Calculated properties

Crystal	Case	Functional	Remark	Result
Pca2_1 HfO2 (101) slab in vacuum (4 cation layers)	polar direction c, 36 Å² surface cell with 1 H⁺ attached to the negative face and 1 OH⁻ to the positive face	r²SCAN+rVV10	not checked against measurements	mean bond length in cation layer 1 (counted from the polarization's positive face) 2.070 Å; mean bond length in cation layer 2 (counted from the polarization's positive face) 2.157 Å; mean bond length in cation layer 3 (counted from the polarization's positive face) 2.137 Å; mean bond length in cation layer 4 (counted from the polarization's positive face) 2.068 Å
a free-standing (110) film of 4 cation layers cut from tetragonal (P42/nmc) Hf0.5Zr0.5O2	indexed on a 3.6 × 3.6 × 5.2 Å cell, Hf and Zr in alternate planes, with 2 × (O replaced by 2 F) on each face per 26 Å² cell	r²SCAN+rVV10	not checked against measurements; the film left that phase as it relaxed, and what it became depends on the search	mean bond length in cation layer 1 (counted from the surface, mean of both faces) 2.082 Å; mean bond length in cation layer 2 (counted from the surface, mean of both faces) 2.117 Å
a free-standing (001) film of 6 cation layers cut from β (C2/m) Ga2O3	indexed on a 12.2 × 3.0 × 5.8 Å cell, 2×1 cell, with 2 × (O replaced by NH) on each face per 37 Å² cell	r²SCAN+rVV10	not checked against measurements	mean bond length in cation layer 1 (counted from the surface, mean of both faces) 1.896 Å; mean bond length in cation layer 2 (counted from the surface, mean of both faces) 1.910 Å; mean bond length in cation layer 3 (counted from the surface, mean of both faces) 1.933 Å
a free-standing (100) film of 8 cation layers cut from rock salt (Fm-3m) MgO	2×2 cell, with 2 × (O replaced by 2 F) on each face per 35 Å² cell	r²SCAN+rVV10	not checked against measurements	mean bond length in cation layer 1 (counted from the surface, mean of both faces) 1.931 Å; mean bond length in cation layer 2 (counted from the surface, mean of both faces) 2.103 Å; mean bond length in cation layer 3 (counted from the surface, mean of both faces) 2.095 Å; mean bond length in cation layer 4 (counted from the surface, mean of both faces) 2.094 Å